{"compound": "intermetallic BaPd2Ga", "space_group": "Pmmn", "method": "linear response in r²SCAN", "electron-phonon coupling constant λ (r2SCAN)": 0.25}